DFT results

Task: estimate the DFT-PBEsol result for B4N5Sc (R3m, rhombohedral).
Answer: CBM effective mass 2.66 m_0

Task: estimate the revPBE result for HfO5W (I4mm, tetragonal) (remark: doubtful).
Answer: CBM effective mass 0.46 m_0

Task: estimate the DFT-PBE result for Ba2Hf3O9Sr (P4/mmm, tetragonal).
Answer: CBM effective mass 0.49 m_0

Task: estimate the DFT-PBE result for SnSiO4 (P21) (+4.5% uniaxial strain along [010], other dimensions held).
Answer: CBM effective mass 0.61 m_0

Q: What does DFT-PBE give for cubic AlLaO3 (-1.5% axial strain in the [110] direction)?
A: The CBM effective mass is 0.56 m_0.

Q: What does DFT-PBE give for AlIn3N6Sc2 (P2/m, monoclinic)?
A: The CBM effective mass is 0.12 m_0.

Q: What does LAK give for Hf2O8SiTi (I-4m2, tetragonal) (shear strain of +3.6% between the [110] and [001] directions)?
A: The CBM effective mass is 1.81 m_0.

Q: What does optB88-vdW give for AuCs (Pm-3m, cubic)?
A: The CBM effective mass is 0.22 m_0.

Q: What does DFT (LDA) give for I2PPbY (P-6m2, hexagonal)?
A: The CBM effective mass is 1.07 m_0.

Q: What does DFT-PBE give for O4TiZr (R-3m, rhombohedral)?
A: The CBM effective mass is 0.93 m_0.

Task: estimate the DFT-PBEsol result for Al3Ga3N4P2 (Cm, monoclinic).
Answer: CBM effective mass 0.21 m_0

Task: estimate the RPBE+D3 result for GeO8Si3 (C2/m, monoclinic).
Answer: CBM effective mass 0.44 m_0

Q: What does GLLB-SC give for As2S3 (P-1, triclinic)?
A: The CBM effective mass is 0.65 m_0.

Task: estimate the GFN1-xTB (tight binding) result for AlB3P4 (P-43m, cubic) (+1.5% axial strain in the [111] direction).
Answer: CBM effective mass 0.09 m_0

Q: What does PBEsol+U give for CoMgO2 (Pmn21, orthorhombic) (remark: not the ground state)?
A: The CBM effective mass is 0.30 m_0.

Q: What does DFT-PBE give for rhombohedral BiAlO3 (R3c) (+1.8% shear strain between [0001] and [1-100]) (remark: doubtful)?
A: The CBM effective mass is 0.41 m_0.